{"formula": "monoclinic OTiZr₂", "sg": "C2/c", "xc": "r2SCAN", "density [g cm⁻³]": 6.171, "avg. NN distance rNN [Å]": 2.179, "lattice parameter a [Å]": 9.288, "lattice parameter b [Å]": 5.627, "lattice constant c [Å]": 6.052, "cell angle beta (conventional cell) [°]": 123.0}
{"formula": "trigonal Fe₂Si", "sg": "P3̄m1", "case": "+0.75% shear strain between [0001] and [11-20]", "xc": "HSE06", "remark": "doubtful", "E(ε) − E(0) [meV per atom]": -0.628, "shear stress σs [GPa]": -2.740}